Task: estimate the r²SCAN+rVV10 result for MnTa3Se8 [P-3m1].
Answer: calculated bandgap 0.00 eV